amorphous Si76B24 oxynitride with 30% N | r2SCAN with HSE06's shift (remark: a learned potential made the glass) | theoretical optical gap E_opt from Tauc extrapolation 5.18 eV | refractive index n at λ = 633 nm 1.632
melt-quenched amorphous (B2O3)0.352(CaO)0.31(SiO2)0.282(Al2O3)0.056 | r2SCAN with HSE06's shift (remark: a learned potential made the glass) | theoretical optical gap E_opt from Tauc extrapolation 6.82 eV | refractive index n at λ = 633 nm 1.556
melt-quenched amorphous As28Sb8Te40Se24 (at.%) | r2SCAN with HSE06's shift (remark: a learned potential made the glass) | refractive index n at λ = 1550 nm 3.907
melt-quenched amorphous (La2O3)0.333(HfO2)0.507(PbO)0.16 | r2SCAN with HSE06's shift (remark: a learned potential made the glass) | theoretical optical gap E_opt from Tauc extrapolation 4.01 eV | refractive index n at λ = 633 nm 2.137
amorphous Si71Y29 oxynitride with 50% N | r2SCAN with HSE06's shift (remark: a learned potential made the glass) | theoretical optical gap E_opt from Tauc extrapolation 4.61 eV | refractive index n at λ = 633 nm 1.923
melt-quenched amorphous Ge28Sb14Te34Se24 (at.%) | r2SCAN+rVV10 (remark: a learned potential made the glass) | density ρ 5.245 g/cm³ | Young's modulus of elasticity 22.4 GPa | average atomic coordination 2.77 | mean bond length 2.653 Å | ΔE_f -0.0491 eV atom⁻¹
melt-quenched amorphous SiO0.781N0.813 | r2SCAN with HSE06's shift (remark: a learned potential made the glass) | theoretical optical gap E_opt from Tauc extrapolation 4.71 eV | refractive index n at λ = 633 nm 1.785
melt-quenched amorphous In20Ge27Se53 (at.%) | r2SCAN meta-GGA (remark: a learned potential made the glass) | DC dielectric constant 21.0
melt-quenched amorphous (GeO2)0.4(Nb2O5)0.173(Ta2O5)0.16(HfO2)0.267 | r2SCAN+rVV10 (remark: a learned potential made the glass) | density ρ 5.829 g/cm³ | Young's modulus of elasticity 75.0 GPa | average cation coordination 5.27 | mean bond length 1.934 Å | ΔE_f -2.73 eV atom⁻¹
melt-quenched amorphous (MgO)0.564(Al2O3)0.254(SiO2)0.182 | HSE06 hybrid DFT (remark: a learned potential made the glass) | theoretical E_g including tail states 4.93 eV
melt-quenched amorphous Ga11Ge18As27S44 (at.%) | r2SCAN+D3 (remark: a learned potential made the glass) | theoretical energy gap excluding band tails 1.75 eV
melt-quenched amorphous B57C24N13H6 (mass density 2.337 g cm⁻³) | r2SCAN with HSE06's shift (remark: a learned potential made the glass; this method failed a lab check: refractive index) | refractive index n at λ = 633 nm 2.826
amorphous Ti70Bi30 oxide | r2SCAN+rVV10 (remark: a learned potential made the glass) | density ρ 5.693 g/cm³ | Young's modulus of elasticity 90.0 GPa | average cation coordination 5.73 | mean bond length 2.065 Å | ΔE_f -2.80 eV atom⁻¹
melt-quenched amorphous SnO2–In2O3 (88.9 mol% SnO2, 11.1 mol% In2O3) | r2SCAN with HSE06's shift (remark: a learned potential made the glass) | theoretical optical gap E_opt from Tauc extrapolation 2.13 eV | refractive index n at λ = 633 nm 2.091
amorphous Ge33Si15Ga12S40 | r2SCAN+D3 (remark: a learned potential made the glass) | formation energy E_f -0.246 eV atom⁻¹
melt-quenched amorphous As50Te30Sb20 | r2SCAN with HSE06's shift (remark: a learned potential made the glass) | refractive index n at λ = 1550 nm 5.011
melt-quenched amorphous Si0.46Y0.25Al0.23B0.06O1.053N0.451 | r2SCAN with HSE06's shift (remark: a learned potential made the glass) | theoretical optical gap E_opt from Tauc extrapolation 4.96 eV | refractive index n at λ = 633 nm 1.844
melt-quenched amorphous Si16Te50Se34 (at.%) | r2SCAN with HSE06's shift (remark: a learned potential made the glass) | refractive index n at λ = 1550 nm 3.262
amorphous H42B25N21C12 at 1.959 g/cm³ | r2SCAN meta-GGA (remark: a learned potential made the glass) | DC dielectric constant 5.41
melt-quenched amorphous Si0.86Mg0.14O1.24N0.413 | r2SCAN+rVV10 (remark: a learned potential made the glass) | density ρ 2.656 g/cm³ | Young's modulus of elasticity 116 GPa | average cation coordination 4.07 | mean bond length 1.726 Å | ΔE_f -2.42 eV atom⁻¹
melt-quenched amorphous P5Te25Se70 (at.%) | r2SCAN+rVV10 (remark: a learned potential made the glass) | density ρ 4.636 g/cm³ | Young's modulus of elasticity 14.8 GPa | average atomic coordination 2.14 | mean bond length 2.472 Å | ΔE_f 0.0851 eV atom⁻¹
amorphous Ge20Ag10Te40Se30 | r2SCAN with HSE06's shift (remark: a learned potential made the glass; this method failed a lab check: Tauc gap, between like materials) | theoretical optical gap E_opt from Tauc extrapolation 0.770 eV
melt-quenched amorphous As15Sb50Te35 (at.%) | r2SCAN+rVV10 (remark: a learned potential made the glass) | density ρ 5.920 g/cm³ | Young's modulus of elasticity 25.6 GPa | average atomic coordination 2.81 | mean bond length 2.834 Å | ΔE_f 0.0618 eV atom⁻¹
melt-quenched amorphous (SiO2)0.795(La2O3)0.157(B2O3)0.048 | r2SCAN meta-GGA (remark: a learned potential made the glass) | DC dielectric constant 8.45